r²SCAN molecular dynamics predicts that one impact of a neutral 25 eV He atom on rearranged amorphous Si₃N₄ with NH₂ and NH groups (along the normal, aimed 0.1 Å from the highest Si atom, closest distance of the line 0.60 Å to H 0.7 Å above the top and 0.66 Å to N at the top, with the slab at 0 K, depths taken from the host's highest atom, positive beneath, negative above) (remark: one trajectory, not a mean; a learned potential made the glass) has a potential energy gained by the system at time 95.1 fs of 5.91 eV and a potential energy gained by the system at time 256.8 fs of 4.09 eV.
LDA on r²SCAN+rVV10 geometries predicts that a shorted HfO₂-based FeCAP (Pca21 phase, (001) orientation) with CoSi₂(001) electrodes terminated by silicon (tFE = 8 cation layers, CoSi₂ (fluorite type) strained to match the FE, single domain, abrupt electrode/FE interfaces, P = 0 for cubic fluorite) (remark: not checked against measurements; the electrode is strained by up to 5.6%) has an out-of-plane electric field Ez inside the film (negative if antiparallel to P) of 0.1 MV/cm.
DFT-PBEsol predicts that the band of the bend of SiH bonded to three Si (the higher in wavenumber of 2 such; one mode per cell) at the reacting site after the step Si2H6(g) → SiH3* + SiH3* (at two bonded surface atoms (bare Si and bare Ge)) on otherwise H-covered Si(110) (1.3 nm² cell) (remark: not checked against measurements; the product may have lower forms) has an infrared intensity I⊥ (per cell, field perpendicular to the surface plane) of 0.0 km/mol.
r²SCAN molecular dynamics gives the recoil ejection of Co from the surface of uncovered Co(0001) substrate (Co given momentum along the outward surface normal, 9 Co-Co bonds to the rest of the surface, no atom above it, 0.63 nm² cell, 0 K) (remark: this method missed its lab check on differences between elements' cohesive energies) a critical recoil energy of 6.41 eV and a recoil threshold in units of the frozen-atom removal energy of 1.08.
DFT (LDA) gives (Er, F) co-doped anatase TiO₂ (1 Er_Ti + 1 F_O in 16 f.u.) (lowest-energy configuration found, zero stress, space group Pmm2, ideal anatase axes a ≤ b) (remark: the same calculation in r2SCAN+rVV10 missed its lab check; functionals disagree on whether it's polar; the cell is polar, so this may be a frozen ferroelectric's response) an a-axis soft-mode frequency of 34 cm⁻¹, a soft phonon frequency for polarization along b of 22 cm⁻¹, a soft-mode frequency along the c axis of 317 cm⁻¹, a proportion of the ionic dielectric response along a arising from the soft phonon of 0.11, a relative contribution of the soft mode to the lattice dielectric constant along b of 0.78 and a soft-mode share of the c-axis lattice permittivity of 0.26.
DFT-HSE06 predicts that an O vacancy near the interface of the (001) face of monoclinic HfO₂ on amorphous SiO₂ (5.9 Å into the monoclinic HfO2 from interface 2, total charge +1, reaction: H in the O vacancy → the vacancy + H on a nearby anion) (remark: one path at one site in one model; the end is hardly a minimum; the products have a lower arrangement; not checked against measurements) has a back-reaction barrier, Eb,rev of 0.01 eV and a ΔE_rxn of 3.21 eV.
LAK on r²SCAN geometries predicts that an In atom (bonded to 5 O and 1 H; to 6 O without the defect; 2.25 Å from the defect) at an O vacancy with one H 3.4 Å away (charge -1; as H on metal; the missing O was bonded to 3 In and 1 Zn; the metals nearest to the vacant site are Zn at 1.6 Å, In at 1.9 Å, In at 1.9 Å, In at 2.8 Å and In at 3.4 Å) in amorphous In-Zn oxide (In:Zn = 1:1) (remark: such values missed their lab check, which had only other elements; a learned potential made the glass; it may ionize in a larger cell; metals trap two of the electrons, and in HSE06 such forms are almost never as stable as charge +1) has a ¹¹⁵In quadrupolar coupling constant C_Q of -170 MHz.
DFT-r2SCAN gives a Ti–La defect pair (Ti_{Hf}–La_{Hf}) in HZO in No. 7 (ferroelectric orthorhombic phase with alternating (001) planes of Hf and Zr, q = -1) (remark: such values missed their lab check) an initial-state O 1s core-level shift (CLS) in binding energy vs. pristine bulk, mean over 2 atoms 3.1 Å from the defect centre of -0.33 eV, an initial-state O 1s core-level binding energy shift relative to the pristine crystal for an atom 3.2 Å from the defect center of -0.07 eV, an initial-state O 1s core-level binding energy shift relative to the pristine crystal for an atom 3.7 Å from the defect center of -0.02 eV, an initial-state O 1s core-level binding energy shift relative to the pristine crystal for an atom 3.8 Å from the defect center of 0.01 eV, an initial-state O 1s core-level binding energy shift relative to the pristine crystal for an atom 3.9 Å from the defect center of -0.12 eV and an initial-state O 1s core-level binding energy shift relative to the pristine crystal for an atom 4.0 Å from the defect center of -0.33 eV.